Computed values

Task: estimate the hybrid DFT (HSE06) result for Si on Hf's site near the interface of monoclinic HfO2(001) on amorphous SiO2 (3.9 Å into the monoclinic HfO2 from interface 1, at a site bonded to 7 O) (remark: one site in one model).
Answer: total spin moment in charge state +1 1 Bohr magnetons, d(Si–O), shortest bond of the Si atom, q = +1 1.643 angstrom, q_IAO(Si), charge state +1 1.72 e and largest atomic Hirshfeld spin population, on O, charge state +1 0.62 Bohr magnetons

Task: estimate the hybrid DFT (HSE06) result for a regular Al atom (as a self-trapping site) near the interface of amorphous Al2O3 on amorphous InGa3Zn2O8 (a-Al₂O₃ side, 1.8 Å from interface 1, site with 4 O nearest neighbors) (remark: one site in one model).
Answer: total spin moment in charge state 0 0.00 Bohr magnetons

Q: What does hybrid DFT (HSE06) give for S on Sb's site in free-standing monolayer antimonene (buckled honeycomb) (remark: such sites, shapes and spins missed their lab check)?
A: The total magnetic moment (spin only) in charge state -1 is 0.0 Bohr magnetons, the nearest-neighbor S–Sb distance in charge state -1 is 2.46 angstrom and the QB(S) at q = -1 is -0.82 e.

Task: estimate the hybrid DFT (HSE06) result for a near-interface O vacancy in polar-face SiO₂/4H-SiC interface model 3 (5.3 Å into a-SiO₂ from interface 1 (a-SiO₂ on Si-face (0001) 4H-SiC), 2 Si neighbors) (remark: one site in one model).
Answer: total spin moment in charge state +2 0.00 Bohr magnetons and R_min(Si-Si) across the vacancy (charge +2) 5.63 angstrom

Q: What does HSE06+D3(BJ) give for interstitial hydrogen near the interface between amorphous Al₂O₃ and monolayer WSe₂ (host a-Al₂O₃, depth from interface 1: 4.8 Å, bonded neighbors: 1 O at q = +1, 2 Al at q = -1) (remark: one site in one model; its depth differs with its charge)?
A: The total spin moment in charge state -1 is 0.00 Bohr magnetons, the d(H–Al), shortest bond of the H atom, q = -1 is 1.677 angstrom and the q_IAO(H), charge state -1 is -0.28 e.

Task: estimate the hybrid DFT (HSE06) result for As on Ga's site near the interface of Al2O3 on cation-terminated In0.5Ga0.5As(001) (3.1 Å into the In0.5Ga0.5As from interface 1, the upper cation-terminated (001) face of In0.5Ga0.5As against Al2O3, at a site bonded to 4 As) (remark: one site in one model).
Answer: total spin moment in charge state +1 1 Bohr magnetons, nearest-neighbor distance of the As atom, to As, charge state +1 2.454 angstrom, q_IAO(As), charge state +1 0.26 e and largest atomic Hirshfeld spin population, on As, charge state +1 0.19 Bohr magnetons

Task: estimate the r2SCAN+rVV10 result for one O2 molecule on free-standing monolayer 1H-MoS2 with a hole of one ring (three Mo and three S columns) (dissociated and chemisorbed) (remark: one such state, which may not be the lowest).
Answer: net magnetic moment 2 Bohr magnetons

Task: estimate the hybrid DFT (HSE06) result for O_i point defect near the interface of a-HfO₂ on a-InGa₃Zn₂O₈ (0.7 Å from interface 1 in a-HfO₂, bonded to 1 O for q = +2 and to 2 Hf + 2 Zn for q = -2) (remark: one site in one model).
Answer: total spin moment in charge state +2 2 Bohr magnetons, nearest-neighbor distance of the O atom, to O, charge state +2 1.191 angstrom, q_IAO(O), charge state +2 0.11 e and largest atomic Hirshfeld spin population, on O, charge state +2 1.01 Bohr magnetons

Q: What does hybrid DFT (HSE06) give for interstitial O near the interface of SiO2 on the polar faces of GaN (5.1 Å into the GaN from interface 2, the N face, (000-1), of GaN against SiO2, bonded to 4 Ga at charge +2, bonded to 3 Ga at charge -2) (remark: one site in one model)?
A: The total spin moment in charge state -1 is 1 Bohr magnetons, the d(O–Ga), shortest bond of the O atom, q = -1 is 1.791 angstrom, the q_IAO(O), charge state -1 is -0.71 e and the largest atomic Hirshfeld spin population, on N, charge state -1 is 0.58 Bohr magnetons.

Q: What does hybrid DFT (HSE06) give for a (V_O + 2H) defect near the interface of HfO₂ with the Si(001) substrate (a-HfO₂, 2.7 Å from interface 1 = upper Si(001) surface in contact with HfO₂) (remark: one site in one model)?
A: The total spin moment in charge state +2 is 0.00 Bohr magnetons.

Q: What does hybrid DFT (HSE06) give for interstitial H near the SiO₂/Si(111) interface (host a-SiO₂, depth from interface 1: 3.4 Å, bonded neighbors: 1 O at q = +1, 1 Si at q = -1) (remark: one site in one model)?
A: The total spin moment in charge state +1 is 0.00 Bohr magnetons, the d(H–O), shortest bond of the H atom, q = +1 is 1.019 angstrom and the q_IAO(H), charge state +1 is 0.41 e.

Q: What does hybrid DFT (HSE06) give for an O vacancy with added N near the interface of orthorhombic Hf₀.₅Zr₀.₅O₂(100) on amorphous Al₂O₃ (a-Al₂O₃ side of interface 1, d = 0.0 Å) (remark: one site in one model)?
A: The total spin moment in charge state +1 is 0.00 Bohr magnetons, the d(N–O), shortest bond of the N atom, q = +1 is 1.501 angstrom and the q_IAO(N), charge state +1 is -0.60 e.

Task: estimate the hybrid DFT (HSE06) result for an O vacancy with added N near the interface of amorphous Al2O3 on amorphous InGaZnO4 (2.0 Å into the amorphous Al2O3 from interface 1) (remark: one site in one model; the defect moves or rebonds away from this site).
Answer: total spin moment in charge state +5 0.00 Bohr magnetons, d(N–O), shortest bond of the N atom, q = +5 1.227 angstrom and q_IAO(N), charge state +5 0.37 e

Q: What does hybrid DFT (HSE06) give for interstitial C near the interface of Al2O3 on 4H-SiC(0001) (0.5 Å into the amorphous Al2O3 from interface 2, the C face, (000-1), of 4H-SiC against Al2O3, bonded to 1 C + 3 Si at charge +2, bonded to 2 Al + 1 C + 1 Si at charge -4) (remark: one site in one model; involves a charge that breaks a bond of the interface's own; the defect moves or rebonds away from this site)?
A: The total spin moment in charge state -4 is 0.00 Bohr magnetons, the nearest-neighbor distance of the C atom, to C, charge state -4 is 1.389 angstrom and the q_IAO(C), charge state -4 is -0.53 e.

Q: What does hybrid DFT (HSE06) give for an O vacancy near the interface of amorphous Al2O3 on β-Ga2O3(-201) (1.1 Å into the β-Ga2O3 from interface 1, at a site bonded to 3 Ga) (remark: one site in one model)?
A: The total spin moment in charge state +1 is 1 Bohr magnetons, the R_min(Ga-Ga) across the vacancy (charge +1) is 2.95 angstrom and the largest atomic Hirshfeld spin population, on Ga, charge state +1 is 0.27 Bohr magnetons.

Task: estimate the hybrid DFT (HSE06) result for In on As's site near the interface of HfO2 on In-terminated InAs(001) (8.2 Å into the InAs from interface 1, the upper cation-terminated (001) face of InAs against HfO2, at a site bonded to 4 In) (remark: one site in one model; its depth differs with its charge).
Answer: total spin moment in charge state +4 0.00 Bohr magnetons, d(In–As), shortest bond of the In atom, q = +4 2.883 angstrom and q_IAO(In), charge state +4 0.22 e

Q: What does hybrid DFT (HSE06) give for Zn replacing Hf near the interface of an amorphous HfO₂ layer on amorphous In₃GaZn₂O₈ (a-In₃GaZn₂O₈ side, 0.1 Å from interface 1, site with 6 O nearest neighbors) (remark: one site in one model)?
A: The total spin moment in charge state -2 is 0.00 Bohr magnetons, the d(Zn–O), shortest bond of the Zn atom, q = -2 is 1.993 angstrom and the q_IAO(Zn), charge state -2 is 1.52 e.

Q: What does hybrid DFT (HSE06) give for aluminum vacancy (V_Al) in the vicinity of the Al₂O₃/Al₀.₂₅Ga₀.₇₅N(0001) interface (depth 6.0 Å in Al₀.₂₅Ga₀.₇₅N, interface 1 = Ga-polar (0001) Al₀.₂₅Ga₀.₇₅N meeting Al₂O₃, 4 N nearest neighbours) (remark: one site in one model; the defect moves or rebonds away from this site)?
A: The total spin moment in charge state +4 is 1 Bohr magnetons, the R_min(N-N) across the vacancy (charge +4) is 1.27 angstrom and the largest atomic Hirshfeld spin population, on N, charge state +4 is 0.75 Bohr magnetons.

Task: estimate the hybrid DFT (HSE06) result for Al replacing Hf near the interface of an amorphous HfO₂ layer on amorphous Al₂O₃ (a-HfO₂ side, 1.1 Å from interface 2, site with 6 O nearest neighbors) (remark: one site in one model).
Answer: total spin moment in charge state +1 0.00 Bohr magnetons, d(Al–O), shortest bond of the Al atom, q = +1 1.784 angstrom and q_IAO(Al), charge state +1 1.22 e

Q: What does HSE06-D3(BJ) on r2SCAN+rVV10 geometries give for Br (one atom) on suspended graphene containing a divacancy (at the penetration transition state) (remark: bonds of the sheet break open)?
A: The net magnetic moment is 1 Bohr magnetons.

Q: What does hybrid DFT (HSE06) give for a Si vacancy near the interface of SiO2 on Si0.75Ge0.25(110) strained to Si (4.7 Å into the Si0.75Ge0.25 from interface 1, at a site bonded to 1 Ge + 3 Si) (remark: one site in one model)?
A: The total spin moment in charge state 0 is 0.00 Bohr magnetons and the shortest distance between neighboring atoms across the vacancy, Si-Ge, charge state 0 is 2.80 angstrom.

Q: What does hybrid DFT (HSE06) give for interstitial O near the interface of amorphous Al2O3 on amorphous SiO2 (4.7 Å into the amorphous Al2O3 from interface 1, bonded to 2 Al + 1 O at charge +1, bonded to 3 Al at charge -2) (remark: one site in one model)?
A: The total spin moment in charge state -1 is 1 Bohr magnetons, the d(O–Al), shortest bond of the O atom, q = -1 is 1.917 angstrom, the q_IAO(O), charge state -1 is -0.54 e and the largest atomic Hirshfeld spin population, on O, charge state -1 is 0.64 Bohr magnetons.

Q: What does RPBE-D3(0) on r2SCAN+rVV10 geometries give for a defect-free freestanding 1H-WSe₂ monolayer with one F atom on it (at the penetration transition state)?
A: The net magnetic moment is 1 Bohr magnetons.

Task: estimate the hybrid DFT (HSE06) result for interstitial H near the Si₃N₄/Si(111) interface (0.3 Å into the Si from interface 1, bonded to 1 N at charge +1, bonded to 1 Si at charge -1) (remark: one site in one model; its depth differs with its charge).
Answer: total spin moment in charge state +1 0.00 Bohr magnetons, d(H–N), shortest bond of the H atom, q = +1 1.014 angstrom and q_IAO(H), charge state +1 0.31 e

Q: What does hybrid DFT (HSE06) give for N on O's site with added F near the interface of amorphous SiO2 on amorphous InGaZnO4 (3.0 Å into the amorphous InGaZnO4 from interface 1) (remark: one site in one model; its depth differs with its charge)?
A: The total spin moment in charge state +1 is 1 Bohr magnetons and the largest atomic Hirshfeld spin population, on N, charge state +1 is 0.71 Bohr magnetons.

Q: What does hybrid DFT (HSE06) give for a regular Ge-Ge bond with added H near the interface of nitrided GeO₂ on Ge(001) (located in Ge, interface 2 at a distance of 1.1 Å) (remark: one site in one model; the passivant doesn't stay bonded at the defect; the defect moves or rebonds away from this site; its depth differs with its charge)?
A: The total spin moment in charge state -1 is 0.00 Bohr magnetons, the d(H–O), shortest bond of the H atom, q = -1 is 0.965 angstrom and the q_IAO(H), charge state -1 is 0.39 e.

Q: What does hybrid DFT (HSE06) give for Pt_Si–H complex near the interface of HfO₂/SiO₂ on Si₀.₇₅Ge₀.₂₅(001) strained to Si (Si₀.₇₅Ge₀.₂₅ side, 3.1 Å from interface 1, i.e. the upper (001) face of Si₀.₇₅Ge₀.₂₅ meeting SiO₂) (remark: one site in one model)?
A: The total spin moment in charge state -1 is 0.00 Bohr magnetons.

Q: What does hybrid DFT (HSE06) give for interstitial H near the interface of HfO2 on Ge(001) (0.1 Å into the Ge from interface 2, the lower (001) face of Ge against HfO2, bonded to 1 O at charge +1, bonded to 1 O at charge -1) (remark: one site in one model; the H stays a proton, with its electrons on the stack's own atoms)?
A: The total spin moment in charge state 0 is 1 Bohr magnetons, the d(H–O), shortest bond of the H atom, q = 0 is 0.968 angstrom, the q_IAO(H), charge state 0 is 0.38 e and the largest atomic Hirshfeld spin population, on Ge, charge state 0 is 0.19 Bohr magnetons.

Task: estimate the hybrid DFT (HSE06) result for isolated zinc adatom on an unsupported 2H-WSe₂ monolayer (remark: such sites, shapes and spins missed their lab check).
Answer: total magnetic moment (spin only) in charge state +1 1 Bohr magnetons, nearest-neighbor Zn–Se distance in charge state +1 2.69 angstrom, h_Zn above the outer atomic plane (q = +1) 1.87 angstrom, QB(Zn) at q = +1 0.57 e, total magnetic moment (spin only) in charge state 0 0.0 Bohr magnetons and nearest-neighbor Zn–Se distance in charge state 0 3.99 angstrom

Task: estimate the r2SCAN+rVV10 result for one N atom on free-standing monolayer h-BN with a four-atom hole (one B and its three neighbours) (at the penetration transition state) (remark: bonds of the sheet break open; changing places with one of the sheet's atoms may be far easier).
Answer: net magnetic moment 1 Bohr magnetons

Q: What does hybrid DFT (HSE06) give for near-interface oxygen vacancy in a-La₂O₃/a-SiO₂ (a-SiO₂ side, 6.0 Å from interface 1, site with 2 Si nearest neighbors) (remark: one site in one model)?
A: The total spin moment in charge state -1 is 1 Bohr magnetons, the R_min(Si-Si) across the vacancy (charge -1) is 5.05 angstrom and the largest atomic Hirshfeld spin population, on Si, charge state -1 is 0.66 Bohr magnetons.